Within hybrid DFT (HSE06), a Si dangling bond (backed by three O) with Sb in place of the Si near the interface of SiO2 on Si(110) (4.3 Å into the amorphous SiO2 from interface 2) (remark: one site in one model; shallow levels aren't counted) is found to have a stable charge q for EV ≤ EF ≤ EC of Si of 0.00 e.